Simulation summary

- MgAl6O10 (Cm), Co interstitial defect (Co_i): r²SCAN (remark: may include the filling of a band) binding energy of a single interstitial Co atom -4.47 eV
- Cu3VTe3Se (10-11) surface (R3m): r²SCAN specific surface energy 0.44 J m-2
- La2Sb (I4/mmm): r²SCAN+rVV10 (remark: the magnetic order is undecided) maximum on-site magnetic moment 0.20 μB, magnetisation μ0M 0.10 T, unsigned degree of spin polarisation at EF 12 %, E(lowest non-FM order) − E(FM) 3 meV per magnetic atom
- ZnP (Pbca): r²SCAN+rVV10 (remark: with most of the surface rearranged) equilibrium crystal shape (ECS) elongation 1.07, Wulff shape flatness 1.093, percentage area of the main crystallographic form in the equilibrium habit 63 %, weighted surface energy of the Wulff shape 0.87 J m-2, 5 nm particle formation energy -0.130 eV/atom, Wulff crystal sphericity 0.93
- Sr2Mn2O5 (Pbam): HSE06 calculated bandgap energy 3.15 eV
- CaNdMnTiO6 (Pc): r²SCAN+U, with HSE06's ε∞ total (electronic + ionic) dielectric constant 30.4
- La4Ga2O9 (P21/c): G₀W₀@r²SCAN (with r²SCAN's spin-orbit coupling added) calculated Eg^dir (G0W0+SOC) 5.80 eV, calculated ΔEg (direct minus fundamental, SOC-corrected G0W0) 0.00 eV
- SrY4O6 (Cmcm): r²SCAN ρ 5.62 g cm⁻³, energy relative to competing phases 164 meV atom⁻¹, cohesive energy 6.57 eV/atom, density of states at the Fermi energy 0.19 per eV per atom
- ZrTi2O6 (P1), neutral Zr vacancy (V_Zr): r²SCAN M_tot(with vacancy) − M_tot(pristine) 2 μB
- β-LiAsSe2: DD-r²SCANH with spin-orbit coupling lowest direct band-to-band transition energy minus band gap in DD-r2SCANH 0.12 eV
- Ti3N2 (01-12) surface (R-3c): r²SCAN specific surface energy 2.27 J m-2
- Ba2SeO5 (I4mm): HSE06 average volume per atom 17.2 Å^3/atom